Task: estimate the HSE result for the (110) surface of PdAl2 (space group Fm-3m) (10.4 Å film).
Answer: near-Fermi-level density of states (DOS, window half-width ≈ 0.2 eV) 0.368 states/eV per atom

Q: What does v2-sregTM give for the (110) surface of AgAlLaY (space group No. 99) (thickness t = 7.6 Å)?
A: The near-Fermi-level density of states (DOS, window half-width ≈ 0.2 eV) is 1.020 states/eV per atom.

Task: estimate the r²SCAN result for the (11-20) surface of CHf2In (space group No. 160) (thickness t = 4.9 Å).
Answer: near-Fermi-level density of states (DOS, window half-width ≈ 0.2 eV) 0.749 states/eV per atom

Q: What does LDA give for a 2D sheet of Hf3S2Se6V (space group No. 8) (2-layer-thick film)?
A: The near-Fermi-level density of states (DOS, window half-width ≈ 0.2 eV) is 0.427 states/eV per atom, the spin polarization around the Fermi energy is 87.57 % and the maximum site-projected spin moment is 1.122 Bohr magnetons.

Task: estimate the GGA-PBEsol result for the (100) surface of PdPtZn4 (space group No. 12) (thickness t = 8.1 Å).
Answer: near-Fermi-level density of states (DOS, window half-width ≈ 0.2 eV) 0.311 states/eV per atom

Task: estimate the r²SCAN result for a (11-20) surface slab of Ir2MgZn6 (thickness ≈ 7 Å, indexed as {10-10} in the underlying hexagonal cell, Ag substituted for the outermost Zn).
Answer: near-Fermi-level density of states (DOS, window half-width ≈ 0.2 eV) 0.378 states/eV per atom

Q: What does GGA-PBEsol give for the (010) surface of CuMoO4-III (thickness t = 14.5 Å) (remark: not the ground state; doubtful: two programs disagree under PBEsol)?
A: The near-Fermi-level density of states (DOS, window half-width ≈ 0.2 eV) is 0.245 states/eV per atom and the maximum site-projected spin moment is 0.596 Bohr magnetons.

Task: estimate the r2SCAN+D3(BJ)-ATM+SOC result for the (110) surface of SrLa2Ag (space group P4mm) (5.3 Å film).
Answer: near-Fermi-level density of states (DOS, window half-width ≈ 0.2 eV) 1.041 states/eV per atom

Q: What does GGA-PBEsol give for the (110) surface of CaInPdPt (space group No. 216) (thickness t = 7.1 Å)?
A: The near-Fermi-level density of states (DOS, window half-width ≈ 0.2 eV) is 0.424 states/eV per atom.

Task: estimate the vdW-DF result for the (110) surface of CoMnSiV (space group No. 216) (thickness t = 7.9 Å).
Answer: near-Fermi-level density of states (DOS, window half-width ≈ 0.2 eV) 0.722 states/eV per atom, spin polarization around the Fermi energy 0.08 % and maximum site-projected spin moment 0.450 Bohr magnetons

Task: estimate the r²SCAN result for Cu3Al (space group P63/mmc).
Answer: near-Fermi-level density of states (DOS, window half-width ≈ 0.2 eV) 0.296 states/eV per atom

Q: What does r2SCAN+SOC give for the (0001) surface of RuRh3 (space group P63/mmc) (6.5 Å film) (remark: doubtful)?
A: The near-Fermi-level density of states (DOS, window half-width ≈ 0.2 eV) is 1.872 states/eV per atom.

Task: estimate the GGA-PBEsol result for the (10-10) surface of BaAg2Al (space group P63/mmc) (7.9 Å film) (remark: doubtful).
Answer: near-Fermi-level density of states (DOS, window half-width ≈ 0.2 eV) 0.704 states/eV per atom

Task: estimate the HSE result for the (010) surface of Al4CuNi4Pt (space group No. 38) (thickness t = 3.8 Å).
Answer: near-Fermi-level density of states (DOS, window half-width ≈ 0.2 eV) 0.396 states/eV per atom

Q: What does HSE03 give for the (001) surface of AgHfSc (space group No. 62) (thickness t = 6.0 Å)?
A: The near-Fermi-level density of states (DOS, window half-width ≈ 0.2 eV) is 1.490 states/eV per atom.

Task: estimate the r²SCAN result for a (111) surface slab of In2NTi6 (thickness: approx. 10 Å, indexing: ordered cell, substitution: Fe for outermost In) (remark: doubtful).
Answer: near-Fermi-level density of states (DOS, window half-width ≈ 0.2 eV) 0.819 states/eV per atom and maximum site-projected spin moment 2.604 Bohr magnetons